First-principles data

r2SCAN gives the Cl-O pair (both atoms off-center substitutionals on Ir sites) in Ir (Fm-3m, no. 225) (supercell of 108 sites, Cl and O 2.48 Å apart on sites 2.72 Å apart, no host atom adjacent to both, 3 Ir around Cl, 3 Ir around O) an excess relaxation volume of the pair over the two separated defects combined of 0.3 Å^3, a maximum displacement d_max of the host atoms of 0.16 Å, a partial charge on chlorine from Bader analysis of -0.29 e, a d_min(Cl-Ir) of 2.29 Å, an offset Δr(Cl) from the lattice site of 0.79 Å and a partial charge on oxygen from Bader analysis of -0.82 e.